formula & symmetry & system & method & result \\
\hline
orthorhombic CaFeSi$_2$ & Cmcm, #63 & at 2.5 GPa & DFT-PBEsol & magnetic moment per atom 0.00 μB per atom \\
orthorhombic HfNb$_6$C$_2$N$_5$ & Imm2, #44 & - & DFT-r2SCAN & volume 11.1 Å^3/atom \\